{"formula": "tetragonal Li7O2I3", "sg": "I4/mmm, tetragonal", "xc": "DFT (r2SCAN)", "wavenumber of the lowest-lying optical phonon at the Brillouin zone centre (negative if imaginary) [cm-1]": 49.40, "direction-averaged optical dielectric constant": 3.753, "isotropically averaged refractive index n(λ → ∞)": 1.937}
{"formula": "rhombohedral SrPbSe2 (strontium lead selenide)", "sg": "R-3m, rhombohedral", "xc": "HLE17", "CBM effective mass [m_0]": 0.30}
{"formula": "cubic CsLiTeO4", "sg": "F-43m, cubic", "xc": "DFT (PBEsol)", "ΔEf [eV/atom]": -1.44}
{"formula": "A15 Zr3Au", "xc": "DFT (r2SCAN)", "density of electronic states g(E) within roughly 0.2 eV on either side of the Fermi level [states/eV per atom]": 0.918}
{"formula": "full-Heusler VRu2Si", "xc": "LAK", "remark": "not the ground state", "atomic volume [Å³/atom]": 13.3}
{"formula": "double perovskite MgLa2GeO6", "xc": "DFT (r2SCAN)", "lattice parameter a [Å]": 5.521, "unit-cell edge length c [Å]": 13.33, "D_calc [g cm⁻³]": 6.663, "mean distance to the closest neighbouring atom [Å]": 2.019}
{"formula": "tetragonal NaGaSnO4 (sodium gallium tin oxide)", "sg": "I-4, tetragonal", "xc": "MACE-MPA-0 (machine-learned potential)", "atomic volume [Å³/atom]": 16.7}
{"formula": "rhombohedral GaAlPAs", "sg": "R3m, rhombohedral", "case": "-3% strain along [0001], no Poisson relaxation", "xc": "DFT (PBEsol)", "energy difference ΔE with respect to the unstrained lattice [meV atom⁻¹]": 10.10, "axial stress under uniaxial loading (tensile positive) [GPa]": -4.912}
{"formula": "tetragonal Zr2Cu2Ag2InAl", "sg": "P-4m2, tetragonal", "xc": "DFT (r2SCAN)", "density of electronic states g(E) within roughly 0.2 eV on either side of the Fermi level [states/eV per atom]": 0.336}
{"formula": "rhombohedral Cd4Zn4S5Se3", "sg": "R3m, rhombohedral", "xc": "DFT (r2SCAN)", "CBM effective mass [m_0]": 0.15}
{"formula": "Pt2Cu3Al3", "sg": "P-62m", "xc": "DFT (LDA)", "remark": "doubtful: it includes the strain energy of another functional's geometry", "ΔEf [eV/atom]": -0.49}
{"formula": "Ga5Si", "sg": "P-62m", "xc": "DFT (r2SCAN)", "remark": "doubtful", "ρλ along the c-axis [10⁻¹⁶ Ω m²]": 5.188}
{"formula": "monoclinic Pt2SiGe2", "sg": "Cm, monoclinic", "xc": "PET-OMat-S (machine-learned potential)", "ΔEf [eV/atom]": -0.27}
{"formula": "WC-type TaC", "case": "[11-20]–[1-100] shear strain: +1.12%", "xc": "PET-OMat-S (machine-learned potential)", "wavenumber of the lowest-lying optical phonon at the Brillouin zone centre (negative if imaginary) [cm-1]": 413.1}
{"formula": "hexagonal MoP", "case": "ε_biax = +2% in the (11-20) plane", "xc": "PET-OMat-S (machine-learned potential)", "wavenumber of the lowest-lying optical phonon at the Brillouin zone centre (negative if imaginary) [cm-1]": 340.4}
{"formula": "Ga2O3", "sg": "Ia-3", "xc": "mBJ", "calculated Eg (direct) [eV]": 4.826, "experiment": "Ga2O3 (β, C2/m): smallest direct gap = 4.9 eV (ARPES)"}
{"formula": "orthorhombic MgGe2O5", "sg": "Cmcm, orthorhombic", "xc": "DFT (r2SCAN)", "CBM effective mass [m_0]": 0.32}
{"formula": "trigonal BaCd2O3 (barium cadmium oxide)", "sg": "P-3m1, trigonal", "case": "in the SrCd2O3 lattice", "xc": "DFT (r2SCAN)", "calculated band gap [eV]": 1.59}
{"formula": "rhombohedral Ba2ScBiO6 (barium scandium bismuth oxide)", "sg": "R-3, rhombohedral", "case": "ε_biax = -2% in the (0001) plane", "xc": "DFT (PBEsol)", "lattice parameter a [Å]": 5.786, "D_calc [g cm⁻³]": 7.325, "mean distance to the closest neighbouring atom [Å]": 2.225}
{"formula": "cubic ScHfRh2 intermetallic", "sg": "Fm-3m, cubic", "xc": "hybrid DFT (HSE06)", "remark": "doubtful: this method may have relaxed the cell to another structure than the given one", "atomic volume [Å³/atom]": 16.9}
{"formula": "trigonal InAl4BAs6", "sg": "P3m1, trigonal", "xc": "hybrid DFT (HSE06)", "calculated band gap [eV]": 0.23}
{"formula": "hexagonal RbICl2", "sg": "P63/mmc, hexagonal", "xc": "optB88-vdW", "CBM effective mass [m_0]": 0.94}
{"formula": "monoclinic LiAg2Ga3O6 (lithium silver gallium oxide)", "sg": "C2/m, monoclinic", "xc": "MVS", "CBM effective mass [m_0]": 0.43}
{"formula": "cubic AgIn2AlF6 (silver indium aluminum fluoride)", "sg": "Fm-3m, cubic", "xc": "HISS", "atomic volume [Å³/atom]": 15.6}